DFT results

B-type Gd2O3
functional: DFT-PBE
enthalpy of formation: -3.4 eV/atom
expt.: formation enthalpy = -1819 kJ/mol, or -3.7714 eV/atom (monoclinic)

NbOF3 (#5)
functional: r2SCAN+rVV10
enthalpy of formation: -3.2 eV/atom

RhPtGe (#62)
functional: DFT-r2SCAN
enthalpy of formation: -0.4 eV/atom

La2MnCrO6 (#2)
functional: DFT-r2SCAN
enthalpy of formation: -3.1 eV/atom

EuIr2 (Fd-3m)
functional: DFT-r2SCAN
enthalpy of formation: -0.6 eV/atom

K3MoN3 (C2/m)
functional: DFT-PBE
enthalpy of formation: -0.3 eV/atom

W2CCl2 (#166)
functional: r2SCAN+rVV10
enthalpy of formation: -0.3 eV/atom

LiBa4Bi3O12 (Im-3m)
functional: DFT-r2SCAN
enthalpy of formation: -2.0 eV/atom

FeNiPdPt (#47)
functional: DFT-r2SCAN
enthalpy of formation: -0.2 eV/atom

LiBO2 (#122)
functional: DFT-r2SCAN
enthalpy of formation: -2.6 eV/atom
expt.: LiBO2 (P21/c): formation enthalpy = -246 kcal/mol (polycrystal, 298 K, solution calorimetry)

KWSbO6 (#129)
functional: DFT-r2SCAN
enthalpy of formation: -2.0 eV/atom

NaLa3SnS3 (#221)
functional: r2SCAN+rVV10
enthalpy of formation: -1.8 eV/atom

Ce(CO3)F (#189)
functional: DFT-r2SCAN
enthalpy of formation: -2.9 eV/atom

SrNiF6 (#166)
functional: DFT-PBE
enthalpy of formation: -2.4 eV/atom

Sc3Ni2CdAl3 (#174)
functional: DFT-r2SCAN
enthalpy of formation: -0.6 eV/atom

CsLiCd3Te4 (#8)
functional: DFT-r2SCAN
enthalpy of formation: -0.8 eV/atom

Ni3FeS4 (#164)
functional: DFT-r2SCAN
enthalpy of formation: -0.5 eV/atom

Heusler Ru2TiAl (#225)
functional: DFT-PBE
enthalpy of formation: -0.7 eV/atom

ThIr2Ge2 (#129)
functional: DFT-r2SCAN
enthalpy of formation: -0.9 eV/atom

LaAgOSe (#166)
functional: DFT-r2SCAN
enthalpy of formation: -2.1 eV/atom

ScMnPd2 (#225)
functional: DFT-r2SCAN
enthalpy of formation: -0.7 eV/atom

Mn3SnBi2 (#194)
functional: DFT-r2SCAN
enthalpy of formation: 0.0 eV/atom

La5In3Br (#193)
functional: DFT-r2SCAN
enthalpy of formation: -0.8 eV/atom

Sr4FeOS4 (R-3m)
functional: DFT-r2SCAN
enthalpy of formation: -2.2 eV/atom

Ga6Te7I4 (Imm2)
functional: DFT-r2SCAN
enthalpy of formation: -0.5 eV/atom

ordered Na0.5Li0.5Si (#15)
functional: DFT (LDA)
enthalpy of formation: -0.1 eV/atom

W2HBr5 (#38)
functional: r2SCAN+U+rVV10
enthalpy of formation: -0.4 eV/atom

SrOs2P2 (I4/mmm)
functional: DFT-PBE
enthalpy of formation: -0.7 eV/atom

TlAlF4 (#121)
functional: DFT-PBE
enthalpy of formation: -2.9 eV/atom

MgMnSe2 (#122)
functional: r2SCAN+rVV10
enthalpy of formation: -1.2 eV/atom

LaTiSbO6 (#149)
functional: DFT-PBE
enthalpy of formation: -2.6 eV/atom

Lu3AgAu2Al3 (P-62m)
functional: DFT-r2SCAN
enthalpy of formation: -0.7 eV/atom